Computed values

rev-vdW-DF2 gives the Mg(C7H17N)(C5H5)2 crystal (C7H17N: SMILES CC(C)C(N)C(C)C) (C2/c molecular crystal with 4 formula units in the primitive unit cell) a mean Mg-C bond length of 2.435 Å, a mean Mg-N bond length of 2.125 Å, a shortest intermolecular C-H contact of 2.29 Å, a shortest intermolecular H-H contact of 2.16 Å, a shortest intermolecular N-C contact of 3.26 Å and a shortest intermolecular Mg-C contact of 3.83 Å.